DFT results

With DD-r2SCAN, we obtain for Rh on the Ga site in cubic gallium monophosphide (most stable geometry for each charge state) (remark: not checked against measurements) a relaxation volume (charge +1, Fermi level at the valence band top) of -3.3 Å³, a relaxation volume (charge +1, Fermi level at the conduction band bottom) of -6.1 Å³, a slope of the formation energy with tensile biaxial strain in the (001) plane (charge +1, Fermi level at the valence band top, minimum over orientations) of -16 meV/%, a slope of the formation energy with tensile biaxial strain in the (001) plane (charge +1, Fermi level at the valence band top, maximum over orientations) of 40 meV/%, a slope of the formation energy with tensile strain under uniaxial stress along [110] (charge +1, Fermi level at the valence band top, minimum over orientations) of -44 meV/% and a slope of the formation energy with tensile strain under uniaxial stress along [110] (charge +1, Fermi level at the valence band top, maximum over orientations) of 28 meV/%. With HSE06 hybrid DFT, we obtain for Cr on the Ge site in rutile germanium(IV) oxide (P42/mnm, #136) (most stable geometry for each charge state) (remark: not checked against measurements) a relaxation volume (charge -1, Fermi level at the valence band top) of 3.2 Å³ and a relaxation volume (charge -1, Fermi level at the conduction band bottom) of -5.3 Å³. With r2SCAN meta-GGA, we obtain for the Sc-Mg pair (Sc_Hf–Mg_Hf) in ordered Hf0.5Zr0.5O2 (Pc, #7) (ordered alloy, lowest-energy configuration for each charge state) (remark: not checked against measurements) a relaxation volume (charge -1, Fermi level at the valence band top) of 3.3 Å³, a relaxation volume (charge -1, Fermi level at the conduction band bottom) of 1.2 Å³, a slope of the formation energy with tensile biaxial strain in the (001) plane (charge -1, Fermi level at the valence band top) of 29 meV/% and a slope of the formation energy with tensile strain under uniaxial stress along [100] (charge -1, Fermi level at the valence band top) of 77 meV/%. With RPBE, we obtain for F trapped at a vacancy in cobalt metal (P63/mmc, #194) (ferromagnetic, F with 9 Co neighbors) (remark: rough, from a coarse k-mesh) a relaxation volume of 2.8 Å³. Calculations on the vacancy-As pair (V_Si–As_Si) in alpha-quartz silicon(IV) oxide (P3221, #154) (most stable geometry for each charge state) with HSE06 hybrid DFT (remark: depends on the cell's size; not checked against measurements) yield a relaxation volume (charge 0) of -18.1 Å³. Calculations on Mg on Si's site next to vanadium (V, which isn't a vacancy) on Si's site in 4H-SiC (P63mc) (in its lowest form at each charge) with DD-r2SCAN (remark: not checked against measurements) yield a relaxation volume (charge -1, Fermi level at the valence band top) of 9.6 Å³, a relaxation volume (charge -1, Fermi level at the conduction band bottom) of 9.1 Å³, a slope of the formation energy with tensile biaxial strain in the (001) plane (charge -1, Fermi level at the valence band top) of -272 meV/%, a slope of the formation energy with tensile strain under uniaxial stress along [100] (charge -1, Fermi level at the valence band top, minimum over orientations) of -111 meV/% and a slope of the formation energy with tensile strain under uniaxial stress along [100] (charge -1, Fermi level at the valence band top, maximum over orientations) of -107 meV/%. With DD-r2SCAN, we obtain for Au on Ge's site in diamond-cubic Ge (Fd-3m) (in its lowest form at each charge) (remark: the spin is unsure) a relaxation volume (charge 0) of 4.6 Å³, a slope of the formation energy with tensile biaxial strain in the (001) plane (charge 0) of -28 meV/% and a slope of the formation energy with tensile strain under uniaxial stress along [110] (charge 0) of -14 meV/%. With HSE06 hybrid DFT, we obtain for the F-F pair (F_O–F_O) in θ-aluminum(III) oxide (C2/m, #12) (most stable geometry for each charge state) (remark: not checked against measurements) a relaxation volume (charge -1, Fermi level at the valence band top) of 9.0 Å³ and a relaxation volume (charge -1, Fermi level at the conduction band bottom) of 1.8 Å³. Calculations on the vacancy-Si pair (V_B–Si_B) in boron nitride (F-43m, #216) (most stable geometry for each charge state) with HSE06 hybrid DFT (remark: not checked against measurements) yield a relaxation volume (charge -1, Fermi level at the valence band top) of 8.1 Å³, a relaxation volume (charge -1, Fermi level at the conduction band bottom) of 7.6 Å³, a slope of the formation energy with tensile biaxial strain in the (001) plane (charge -1, Fermi level at the valence band top, minimum over orientations) of -343 meV/%, a slope of the formation energy with tensile biaxial strain in the (001) plane (charge -1, Fermi level at the valence band top, maximum over orientations) of -271 meV/%, a slope of the formation energy with tensile strain under uniaxial stress along [110] (charge -1, Fermi level at the valence band top, minimum over orientations) of -197 meV/% and a slope of the formation energy with tensile strain under uniaxial stress along [110] (charge -1, Fermi level at the valence band top, maximum over orientations) of -77 meV/%. With r2SCAN meta-GGA, we obtain for the B-Al pair (B_Si–Al_Si) in β-trisilicon tetranitride (most stable geometry for each charge state) (remark: not checked against measurements) a relaxation volume (charge 0) of -0.2 Å³, a slope of the formation energy with tensile biaxial strain in the (001) plane (charge 0) of -213 meV/%, a slope of the formation energy with tensile strain under uniaxial stress along [100] (charge 0, minimum over orientations) of -138 meV/% and a slope of the formation energy with tensile strain under uniaxial stress along [100] (charge 0, maximum over orientations) of 17 meV/%. Calculations on the N-Nb pair (N_i–Nb_Hf) in monoclinic hafnium(IV) oxide (most stable geometry for each charge state) with r2SCAN meta-GGA (remark: not checked against measurements) yield a relaxation volume (charge 0) of 5.4 Å³, a slope of the formation energy with tensile biaxial strain in the (001) plane (charge 0) of 77 meV/% and a slope of the formation energy with tensile strain under uniaxial stress along [100] (charge 0) of -28 meV/%. Calculations on the vacancy-Ni pair (V_Be–Ni_Be) in wurtzite beryllium monoxide (lowest-energy structure on the migration pathway) with HSE06 hybrid DFT (remark: a rival form or path lies close; not checked against measurements) yield a relaxation volume (charge -2, Fermi level at the valence band top) of 12.2 Å³ and a relaxation volume (charge -2, Fermi level at the conduction band bottom) of -3.8 Å³.